Simulation summary

Crystal, Symmetry, Case, Method, Remark, Result
gallium niobate, "C2/m, #12", "Zn atom occupying a Ga lattice site (Zn(Ga)), 16.7% Zn-doped", r2SCAN, -, total magnetic moment per cell 1 μB; maximum atom-resolved spin moment 0.248 μB
HfSnS3Se, "P-1, #2", "As atom occupying a S lattice site (As(S)) (site 1 of 3), 1 out of 12", rVV10, "doubtful: the moment doesn't fit the electron count, so bands are partly filled on this k-mesh", total magnetic moment per cell 0.764 μB; maximum atom-resolved spin moment 0.239 μB
MgCr5Se8, "I-4m2, #119", "vanadium atom occupying a Cr lattice site (4-fold site), 1 out of 10", HSEsol, -, total magnetic moment per cell 31 μB; maximum atom-resolved spin moment 3.895 μB
La2W2O9, "P-1, #2", "Y atom occupying a W lattice site (Y(W)) (6-fold site), 1 out of 4", r2SCAN, -, total magnetic moment per cell 3 μB; maximum atom-resolved spin moment 0.687 μB
RbSbS2, "P-1, #2", "As atom occupying a S lattice site (As(S)) (site 4 of 4), 1 out of 16", r2SCAN+D3(BJ)-ATM, -, total magnetic moment per cell 1 μB
LiB6C, "Amm2, #38", "neutral B vacancy (V(B)) (site 3 of 5), 64-atom host supercell", rev-vdW-DF2, doubtful, total magnetic moment per cell 0.327 μB; maximum atom-resolved spin moment 0.029 μB
ZnAl4GeN6, "Cm, #8", "neutral Zn antisite on the Al site (Zn(Al)) (site 2 of 2), 36-atom host supercell", WC, "doubtful: the moment doesn't fit the electron count, so bands are partly filled on this k-mesh", total magnetic moment per cell 0.778 μB; maximum atom-resolved spin moment 0.143 μB
Sr2ZnNBi, "P2_1/m, #11", "Se atom occupying a Bi lattice site (Se(Bi)), 1 out of 6", r2SCAN+rVV10, doubtful, total magnetic moment per cell 0.001 μB; maximum atom-resolved spin moment 0.002 μB
kesterite CZTSe, No. 82, "rhenium on the tin site, 1 in 5", r2SCAN+D3(BJ)-ATM, -, total magnetic moment per cell 1.048 μB; maximum atom-resolved spin moment 0.576 μB
Ca3PBr3, "Pm-3m, #221", "Cu atom occupying a Ca lattice site (Cu(Ca)), 4.76% Cu-doped", PBEsol, "doubtful: the moment doesn't fit the electron count, so bands are partly filled on this k-mesh", total magnetic moment per cell 0.674 μB; maximum atom-resolved spin moment 0.275 μB
MgCdZnSe3, "P3m1, #156", "P atom occupying a Se lattice site (P(Se)) (next to 1 Cd and 3 Mg), 1 out of 12", PBEsol, "doubtful: the moment doesn't fit the electron count, so bands are partly filled on this k-mesh", total magnetic moment per cell 0.591 μB; maximum atom-resolved spin moment 0.203 μB
nickel(II) orthosilicate spinel, -, "Hf atom occupying a Ni lattice site (Hf(Ni)), 1 out of 8", r2SCAN+rVV10, -, total magnetic moment per cell 12 μB; maximum atom-resolved spin moment 1.627 μB
rhombohedral indium monoselenide, -, "Li atom occupying a Se lattice site (Li(Se)) (site 1 of 2), 1 out of 14", HSE06, doubtful, total magnetic moment per cell 0.250 μB; maximum atom-resolved spin moment 0.022 μB
cuprite dicopper oxide, -, "Sb atom occupying a Cu lattice site (Sb(Cu)), 1 out of 16", LDA+U, "doubtful: the moment doesn't fit the electron count, so bands are partly filled on this k-mesh", total magnetic moment per cell 1.855 μB; maximum atom-resolved spin moment 0.308 μB
ordered Sn0.75Ge0.25O2, "C222, #21", "In atom occupying a Sn lattice site (In(Sn)) (site 2 of 2), 1 out of 9", PBEsol, -, total magnetic moment per cell 1 μB; maximum atom-resolved spin moment 0.101 μB
Nb2Cu3Al, P63/mmc, "neutral Cu-on-Al antisite, 36-atom cell", PBEsol, "doubtful: a missing or small moment may come from starting with too little spin, or none", total magnetic moment per cell 0.000 μB; maximum atom-resolved spin moment 0.000 μB
Cu2CdSiS4, "Pmn2_1, #31", "vanadium atom occupying a Cd lattice site, 1 out of 4", PBEsol, -, total magnetic moment per cell 3 μB; maximum atom-resolved spin moment 2.299 μB
BrCl, Cmcm, "neutral Br vacancy, 32-atom cell", PBEsol+D3(BJ), "doubtful: the moment doesn't fit the electron count, so bands are partly filled on this k-mesh", total magnetic moment per cell 0.709 μB; maximum atom-resolved spin moment 0.070 μB
Mo2STe3, Pmm2, "neutral S-on-Mo antisite (site 1 of 4), 24-atom cell", rMS-RPBEl, "doubtful: the moment doesn't fit the electron count, so bands are partly filled on this k-mesh", total magnetic moment per cell 1.128 μB; maximum atom-resolved spin moment 0.831 μB
CaOBr, C2/m, "neutral H interstitial, 24-atom cell", TM, -, total magnetic moment per cell 0.982 μB; maximum atom-resolved spin moment 0.086 μB
Cs3ReO4, "I-42m, #121", "Ba atom occupying a Cs lattice site (Ba(Cs)) (site 1 of 2), 1 out of 12", r2SCAN, -, total magnetic moment per cell 0.999 μB; maximum atom-resolved spin moment 0.373 μB
K2SrNiN6O12, "Fm-3, #202", "neutral K vacancy (V(K)), 44-atom host supercell", PBEsol+U, -, total magnetic moment per cell 3 μB; maximum atom-resolved spin moment 1.361 μB
MgZn5Te6, "P3m1, #156", "Au atom occupying a Zn lattice site (Au(Zn)) (site 2 of 5), 1 out of 15", r2SCAN, doubtful, total magnetic moment per cell 0.334 μB; maximum atom-resolved spin moment 0.051 μB
Na2MnNiO4, "P2/m, #10", "neutral Mn antisite on the Ni site (Mn(Ni)), 32-atom host supercell", PBEsol+U, -, total magnetic moment per cell 23 μB; maximum atom-resolved spin moment 3.463 μB
RbCaH2F, P4/mmm, "Ba substituting for Rb, 1 in 6", DD-r2SCANH, doubtful, total magnetic moment per cell 0.000 μB; maximum atom-resolved spin moment 0.000 μB
Sc4In2AlN7, "Cm, #8", "neutral Sc vacancy (V(Sc)) (site 1 of 4), 42-atom host supercell", r2SCAN+rVV10, "doubtful: the moment doesn't fit the electron count, so bands are partly filled on this k-mesh", total magnetic moment per cell 2.14 μB; maximum atom-resolved spin moment 0.557 μB
YSc3In2N6, "P-3m1, #164", "neutral In vacancy (V(In)), 36-atom host supercell", SCAN+rVV10, "doubtful: the moment doesn't fit the electron count, so bands are partly filled on this k-mesh", total magnetic moment per cell 1.939 μB; maximum atom-resolved spin moment 0.339 μB
LaF2I, R-3m, "neutral F vacancy (6-fold site), 32-atom cell", rVV10, -, total magnetic moment per cell 1 μB; maximum atom-resolved spin moment 0.107 μB
In5GaN6, "R3, #146", "neutral In vacancy (V(In)) (site 1 of 3), 24-atom host supercell", WC, -, total magnetic moment per cell 3 μB; maximum atom-resolved spin moment 0.779 μB
TiVMo2O10, P4, "Nb substituting for Mo, 1 in 4", r2SCAN, -, total magnetic moment per cell 1 μB; maximum atom-resolved spin moment 0.469 μB
ordered Cs1.5Li1.5As, "R-3m, #166", "neutral Cs vacancy (V(Cs)) (18-fold site), 32-atom host supercell", MGGAC, -, total magnetic moment per cell 0.995 μB; maximum atom-resolved spin moment 0.053 μB
AgTlI2, "I4/mcm, #140", "neutral interstitial I (I(i)), 32-atom host supercell", r2SCAN, -, total magnetic moment per cell 1 μB; maximum atom-resolved spin moment 0.315 μB